tetragonal ordered CdS0.25Se0.75 (space group P4/mmm) | SCAN (remark: doubtful: it includes the strain energy of another functional's geometry) | formation energy from the elements -0.60 eV per atom
tetragonal InZnLu6C2 (space group P4/mmm) | PET-MAD-S 1.6 (machine-learned potential) | formation energy from the elements -0.60 eV per atom